Computed values

Compound; Space group; Case; Functional; Remark; Result
bare InP (110) substrate; -; "surface P atom (bonded to 3 In, and to O of the adsorbate; 0.1 Å below the adsorbate-free surface's top heavy atom) beside reacted N2O (split into N2 (with no bond to the surface) and O (on P)), coverage = 0.68/nm2"; r²SCAN+rVV10; other products may be lower; "shortest bond length P-In 2.56 Å; longest bond length P-In 2.61 Å; bond length P-O (to the adsorbate) 1.51 Å"
m-hafnium oxide; -; complex formed by nitrogen replacing oxygen and magnesium replacing hafnium (NO–MgHf), S = 1/2 center of charge 0 and roughly C1 symmetry, on the O site coordinated by 3 Hf at 2.08 Å on average; hybrid DFT (HSE06); -; "net spin on all the Hf atoms 0.00 electrons; net spin on all the Mg atoms 0.01 electrons; net spin on all the N atoms 0.71 electrons; net spin on all the O atoms 0.28 electrons"
hydroxylated β-Ga2O3(010) (5.8 terminal OH/nm², 5.8 bridging OH/nm²); -; "Cl atom (in Cl3Zr; bonded to Zr; one of 2 alike) of the adsorbed product of the step O-H* + ZrCl4 → O-ZrCl3* + HCl, coverage = 0.73/nm2"; r²SCAN ΔSCF on r²SCAN+rVV10 geometries; "its lab check passed, but had no case like this; the product may have lower forms"; core-level Cl 2p3/2 binding energy (from the vacuum level of the adsorbate-free surface, calibrated to one measured line) 203.28 eV
GaN(10-10), with one NH2 on each top Ga and one H on each top N; -; etch step *Ga + *NH + HCl(g) + H2O(g) → *Ga-Cl + *NH-H + H2O(g) (HCl splitting its H-Cl bond over Ga and NH, with H2O as the proton's relay), 0.99 nm² cell; r²SCAN+rVV10; -; change in the cell's outward dipole (after the step, with any gaseous product gone, from the surface before the step) -0.31 e Å
cubic ruthenium aluminide; Pm-3m; Ge randomly substituted for Al, 11.8 defects per 100 lattice sites, i.e. 24% of the Al sublattice; DFT (PBEsol); -; "density 8.71 g/cm³; volume change from the perfect crystal with as many sites (uncertain by 0.5 points or more) 0.3 %"
one adsorbed Ta atom on a (110)-oriented Cu substrate compressed by 1.5% along both in-plane directions; -; -; DFT (PBEsol); "the same calculation in r2SCAN+rVV10 missed its lab check on metal adatoms; the adatom is metastable, as it's lower once it enters or rearranges the surface; the adatom is partly embedded, or the surface buckles under it"; adsorption energy from the free atom (negative if bound) -6.126 eV
MoO2Cl2 on the clean SrO-terminated tetragonal SrTiO3(001) surface; -; molecular adsorbate, areal density 0.83 nm⁻²; RPBE-D3//r²SCAN+rVV10; "not checked against measurements; the real surface's reconstruction is left out"; adsorption energy (negative if bound) -3.69 eV
amorphous gallium-zinc oxide (5:1 Ga:Zn); -; "H atom (neighbours Ga at 1.58 Å (which has 3 O), Ga at 2.02 Å (4 O); nearest O at 2.48 and 2.58 Å) at an O vacancy holding two H (charge +2; as one H on metal and a hydroxyl; the missing O was bonded to 3 Ga; nearest metals Ga at 1.8 Å, Ga at 2.0 Å, Ga at 2.2 Å, Ga at 3.1 Å and Zn at 3.6 Å)"; LAK on r²SCAN geometries; "such values missed their lab check, which had only other elements; a learned potential made the glass"; "quadrupole coupling C_Q of ²H 0.087 MHz; field-gradient asymmetry η 0.13"
amorphous gallium-zinc oxide (1:1 Ga:Zn); -; "O atom (neighbours Ga at 1.90 Å (which has 4 O), Zn at 1.99 Å (4 O), Zn at 2.15 Å (5 O), Zn at 2.21 Å (4 O); 2.55 Å from the defect) at an O vacancy (charge 0; the missing O was bonded to 2 Ga and 1 Zn; nearest metals Zn at 1.5 Å, Ga at 1.6 Å, Ga at 2.5 Å, Zn at 3.0 Å and Ga at 3.3 Å), broadening width 1 eV, energies corrected to reproduce the experimental peak in ZnO"; r²SCAN with half a core hole; "such values missed their lab check; a learned potential made the glass"; "onset of the O K-edge absorption (where the cross-section reaches 0.25 Mb) 531.84 eV; centroid of the O K-edge absorption (over 528 to 548 eV) 538.54 eV; peak energy of the O K-edge absorption (1st of 3 peaks) 533.4 eV; peak energy of the O K-edge absorption (2nd of 3 peaks) 535.0 eV; peak energy of the O K-edge absorption (3rd of 3 peaks) 544.0 eV"
α-cristobalite SiO2(101) with a single-silanol density of 4.9 nm⁻²; -; "band of the O-H stretch of weakly hydrogen-bonded OH bonded to Si (the higher in wavenumber of 2 such; 2 modes per cell) at the reacting site before the step O-H* + Hf(MeCp)2Me(OMe) → O-Hf(MeCp)Me(OMe)* + MeCpH, cell area 1.6 nm²"; DFT (PBEsol); "not checked against measurements; rough, from few k-points"; infrared intensity (per cell, summed over both in-plane directions) 790 km/mol
Ir(111) with 0.25 ML of O in fcc hollows, (2×2); -; "band of the twist of CH2 bonded to C and Ir (mixed with the twist of CH2 bonded to two C; wag of CH2 bonded to C and Ir; one mode per cell) at the reacting site after the step Ru(EtCp)2 → C14H17Ru* + H* (Ru(EtCp)2 dissociates at a C-H bond of an ethyl's CH3), cell area 1.0 nm²"; DFT (PBEsol); "not checked against measurements; the product may have lower forms"; infrared intensity (per cell, field normal to the surface) 0.4 km/mol
the gas-phase protolysis SnClF3 + HF → SnF4 + HCl; -; -; r²SCAN-D4//ωB97X-D3(BJ); -; reaction enthalpy at 298 K 34.1 kJ/mol
fivefold site on the (01-12) surface of GaF3; -; reaction Ga* + 3 F* + CF3COOH(g) → Ga vacancy + GaF2(CF3COO)(g) + HF(g) at a top Ga atom (originally bonded to 5 F), 2.01 nm² surface cell; rev-vdW-DF2//r²SCAN+rVV10; r2SCAN+rVV10 missed its lab check on which materials etch; overall reaction energy per atom removed 3.47 eV
monoclinic Al3YN4; Cm; rhodium replacing aluminum (RhAl), atomically ordered alloy, substitution at the 2a Wyckoff site, 4 neighbouring N atoms, average site–N distance 1.95 Å; DD-RSH-CAM; -; "highest stable charge 2 e; lowest stable charge -2 e"
HZO; Pc; complex formed by hydrogen at an interstitial site and carbon replacing oxygen (H(i)–C(O)), O site, 1 Hf + 2 Zr neighbours at a mean 2.11 Å, net moment 0 μB at charge +3 and 1 μB at charge +2, metastable form at charge +2; DFT (r2SCAN); "it has rearranged away from the named sites; one charge is never the lowest (negative U); the host also self-traps holes; from an extrapolated curve; such barriers missed their lab check, and real ones can be far lower"; Marcus capture barrier (hole capture at charge +2) 0.01 eV
gas-phase protolysis MoHCp(CO)3 + HCOOH → Mo(HCOO)Cp(CO)3 + H2; -; -; PBE0-D3(BJ)//ωB97X-D3(BJ); the same calculation in ωB97M-V missed its lab check on transition metals' reaction enthalpies; reaction enthalpy at 298 K 31.9 kJ/mol